formula & system & theory & remark & result \\
\hline
otherwise bare Ge(001)-(2×1) & reaction H* + H* → H2(g) (recombinative desorption) at the two atoms of one dimer (Ge-H and Si-H), periodic surface cell, 2.56 nm² & r²SCAN+rVV10 & other bonds change too; the surface rearranged as it relaxed & ZPVE correction to the activation barrier -0.10 eV; ΔZPE of reaction (to separated products) -0.15 eV \\
amorphous Si3N4 with 4.3 NH2 and 4.3 NH per nm² & etch step (*N)3Si(NH2) + HF(g) + H2O(g) → (*N)2SiF(NH2) + *NH + H2O(g) (HF breaking the Si-N back bond, with H2O as the proton's relay), at the Si that starts bonded to N at 1.72, N at 1.75, N at 1.77 and N at 1.77 Å, whose 1.77 Å bond breaks, 1.16 nm² cell & r²SCAN+rVV10 & one patch of a glass that a learned potential made; one site of one small amorphous model; the surface is metastable, as it has a lower form & ZPE correction to the activation energy from the adsorbed state 0.01 eV; zero-point correction to the barrier measured from the separated reactants 0.21 eV; ZPE correction to the coadsorption energy of both molecules before reaction 0.20 eV \\
bare monoclinic WO3(001) & ligand transfer O* + SOCl2 → O-SOCl* + Cl*, which hands Cl to a top W atom (originally bonded to 5 O), 1.08 nm² cell & r²SCAN+rVV10 & - & zero-point correction to the activation barrier from the adsorbed state -0.02 eV; ΔZPE‡ (separated reactants → TS) 0.02 eV; ZPVE correction to the adsorption energy before reaction 0.04 eV \\
otherwise H-covered 4H-SiC(0001) & reaction SiH2Cl2(g) → SiH2Cl* + Cl* (dissociative adsorption) at two neighbouring top atoms (bare Si and bare Si), 0.98 nm² cell & r²SCAN+rVV10 & its electronic state is in doubt & zero-point energy correction to the activation energy from the adsorbed state -0.03 eV; difference in zero-point energy between the transition state and the separated reactants -0.02 eV; change in zero-point energy on adsorption, before reaction 0.01 eV; zero-point vibrational contribution to the energy of reaction, with the separated reactants as the zero of energy and the product as the final state 0.05 eV \\
H-passivated AlN(000-1) & reaction H* + H* → H2(g) (recombinative desorption) at two neighbouring top atoms (N-H and N-H), H-covered to 0.75 monolayer, 1.00 nm² periodic surface cell & r²SCAN+rVV10 & its electronic state is in doubt & ZPVE correction to the activation barrier -0.30 eV \\
amorphous SiO2 with 4.1 OH per nm² & etch step (*O)3SiF + H(g) → (*O)2SiF• + *OH (H• breaking the Si-O back bond, from the O side), at a site where one Si atom starts bonded to F at 1.58, O at 1.60, O at 1.61, O at 1.63 Å, 1.45 nm² cell & r²SCAN+rVV10 & one patch of a glass that a learned potential made; one site of one small amorphous model; the reference surface relaxed to a lower form; the surface is metastable, as it has a lower form & zero-point correction to the activation barrier from the adsorbed state -0.01 eV; ΔZPE‡ (separated reactants → TS) 0.03 eV; ZPVE correction to the adsorption energy before reaction 0.05 eV; difference in zero-point vibrational energy between the product and the separated reactants 0.24 eV \\
(2×1)-reconstructed Si(100) with OH/H-capped dimers (one of each per dimer), every OH on the same side of the row & etch step (*Si)2(*SiH)Si(OH) + HF(g) + HF(g) → (*Si)(*SiH)SiF(OH) + *SiH + HF(g) (HF breaking the Si-Si back bond, with a second HF as the proton's relay), 1.18 nm^2 surface supercell & r²SCAN+rVV10 & - & zero-point correction to the activation barrier from the adsorbed state -0.18 eV; ΔZPE‡ (separated reactants → TS) 0.00 eV; ZPE correction to the coadsorption energy of the two reactant molecules before reaction 0.18 eV; ZPE(separated products) − ZPE(separated reactants) 0.04 eV \\
bare wurtzite ZnO(10-10) & ligand transfer O* + Hhfac → O-H* + hfac*, which hands hfac to a top Zn atom (originally bonded to 3 O), 1.34 nm² cell & r²SCAN+rVV10 & the saddle covers only a later part of the step; the saddle may be that of another motion & zero-point vibrational energy correction to the reaction barrier from the path's starting geometry 0.00 eV; ΔZPE‡ (separated reactants → TS) 0.00 eV \\
otherwise H-terminated Si(001)-(2×1) with one Ga atom as the dimer partner of the first atom & reaction Cl* + H* → HCl(g) (recombinative desorption) at neighbouring atoms of two dimers in one row (Si-Cl and Si-H), Ga without H, 2.36 nm² supercell & r²SCAN+rVV10 & - & ZPVE correction to the activation barrier -0.09 eV; ΔZPE of reaction (to separated products) -0.08 eV \\
bare Cu(100) & etch step HF(g) → F (on 2 Cu) + H (on 2 Cu) (HF breaking its H-F bond), 1.01 nm² cell & r²SCAN+rVV10 & - & zero-point correction to the activation barrier from the adsorbed state -0.15 eV; ΔZPE‡ (separated reactants → TS) -0.14 eV; ZPVE correction to the adsorption energy before reaction 0.01 eV; difference in zero-point vibrational energy between the product and the separated reactants -0.04 eV \\
H-covered Ge(111) & reaction SiH4(g) + H* → SiH3* + H2(g) (exchange with a surface group; the molecule's Si atom gives one of its own H atoms to the leaving group, and takes the surface's) at a surface Ge atom, 1.25 nm² cell & r²SCAN+rVV10 & - & zero-point energy correction to the activation energy from the adsorbed state -0.13 eV; difference in zero-point energy between the transition state and the separated reactants -0.09 eV; change in zero-point energy on adsorption, before reaction 0.03 eV; ZPE contribution to the overall reaction energy, with reactants and products both at infinite separation -0.10 eV \\
α-Al2O3(0001), hydroxylated, 15.3 bridging OH groups/nm² & reaction O-SiMe3* + ZnEt2 → O-ZnEt* + SiMe3Et (inhibitor's displacement; following O-H* + SiMe3(NMe2) → O-SiMe3* + HNMe2; the grafted Si is bonded to one O of the surface), periodic surface cell, 1.37 nm² & r²SCAN+rVV10 & - & zero-point energy correction to the activation energy from the adsorbed state -0.04 eV; difference in zero-point energy between the transition state and the separated reactants -0.05 eV; change in zero-point energy on adsorption, before reaction -0.01 eV; ZPE contribution to the overall reaction energy, with reactants and products both at infinite separation 0.02 eV \\
bare amorphous InGaZnO4 & etch step CCl4(g) → CCl3 (on 1 Ga and 1 O) + Cl (on 2 Zn) (CCl4 breaking its C-Cl bond), 1.16 nm² cell & r²SCAN+rVV10 & one patch of a glass that a learned potential made; the saddle may be that of another motion & zero-point correction to the activation barrier from the adsorbed state -0.01 eV; ΔZPE‡ (separated reactants → TS) 0.01 eV \\
2×1-reconstructed clean Si(001) & reaction Si2H6(g) → Si2H5* + H* (dissociative adsorption; Si2H5 goes to the P atom and H to the Si atom) at the two atoms of one dimer (bare Si and bare P), periodic surface cell, 2.36 nm² & r²SCAN+rVV10 & - & zero-point energy correction to the activation energy from the adsorbed state 0.00 eV; difference in zero-point energy between the transition state and the separated reactants 0.02 eV; change in zero-point energy on adsorption, before reaction 0.02 eV; zero-point vibrational contribution to the energy of reaction, with the separated reactants as the zero of energy and the product as the final state 0.06 eV \\
hydroxylated anatase TiO2(001), with 4.7 terminal OH per nm² & reaction OH* + EtSH → SEt* + H2O (surface group's replacement), 1.28 nm² cell & r²SCAN+rVV10 & - & zero-point energy correction to the activation energy from the adsorbed state -0.08 eV; difference in zero-point energy between the transition state and the separated reactants -0.02 eV; change in zero-point energy on adsorption, before reaction 0.06 eV; ZPE contribution to the overall reaction energy, with reactants and products both at infinite separation 0.02 eV \\
Mo(110) whose terrace holds 3.6 F atoms per nm² & etch step *MoOF3 + *F → MoOF4(g) (the Mo is an adatom, and takes F from the terrace), 1.12 nm^2 surface supercell & r²SCAN+rVV10 & other bonds change too; the saddle may be that of another motion & zero-point vibrational energy correction to the activation barrier 0.02 eV \\